Task: estimate the r2SCAN result for SrPdAl (space group Pbcm).
Answer: absorption of a small sphere in water (400 to 700 nm) 26 μm²/μm³ and absorption of a small sphere in water (700 to 1350 nm) 5.4 μm²/μm³

Task: estimate the r2SCAN result for Ru6Al5As (space group Immm).
Answer: absorption of a small sphere in water (400 to 700 nm) 14 μm²/μm³ and absorption of a small sphere in water (700 to 1350 nm) 13 μm²/μm³

Task: estimate the r2SCAN result for Rh₃Ti₂Zr (space group P4/mmm).
Answer: absorption of a small sphere in water (400 to 700 nm) 12 μm²/μm³ and absorption of a small sphere in water (700 to 1350 nm) 4.5 μm²/μm³

Q: What does r2SCAN give for RuFeCaSi₂ (space group I4̄m2)?
A: The absorption of a small sphere in water (400 to 700 nm) is 16 μm²/μm³ and the absorption of a small sphere in water (700 to 1350 nm) is 5.9 μm²/μm³.

Q: What does r2SCAN give for Mg2AgAl (space group Cmcm)?
A: The absorption of a small sphere in water (400 to 700 nm) is 8.4 μm²/μm³ and the absorption of a small sphere in water (700 to 1350 nm) is 2.6 μm²/μm³.

Task: estimate the r2SCAN result for NH₄AgCl₃ (space group P4̄m2).
Answer: absorption of a small sphere in water (400 to 700 nm) 16 μm²/μm³ and absorption of a small sphere in water (700 to 1350 nm) 43 μm²/μm³

Task: estimate the r2SCAN result for Al₃Au₈Cu₂ (space group Cmmm).
Answer: absorption of a small sphere in water (400 to 700 nm) 20 μm²/μm³ and absorption of a small sphere in water (700 to 1350 nm) 1.8 μm²/μm³

Task: estimate the r2SCAN result for IrTi (space group Amm2).
Answer: absorption of a small sphere in water (400 to 700 nm) 8.9 μm²/μm³ and absorption of a small sphere in water (700 to 1350 nm) 3.9 μm²/μm³